Calculated properties

At the GGA-PBEsol level, tetragonal CuTaGe<sub>2</sub> (space group P4/nmm, no. 129) shows an elastic tensor component C<sub>33</sub> of 236.5 GPa, an elastic tensor component C<sub>44</sub> of 86.89 GPa, a Voigt-Reuss-Hill Poisson ratio ν<sub>VRH</sub> of 0.285, a polycrystalline longitudinal elastic wave velocity v<sub>l</sub> of 5.004 km/s, a transverse sound velocity v<sub>t</sub> of the polycrystalline aggregate of 2.744 km/s and an elastic-constant Debye temperature T<sub>D</sub> of 370.7 K.

According to HSE, Pt6InAl (space group P4/mmm) has an elastic tensor component C<sub>33</sub> of 317.6 GPa, an elastic tensor component C<sub>44</sub> of 92.78 GPa, a Voigt-Reuss-Hill Poisson ratio ν<sub>VRH</sub> of 0.346, a polycrystalline longitudinal elastic wave velocity v<sub>l</sub> of 4.364 km/s, a transverse sound velocity v<sub>t</sub> of the polycrystalline aggregate of 2.117 km/s and an elastic-constant Debye temperature T<sub>D</sub> of 285.1 K.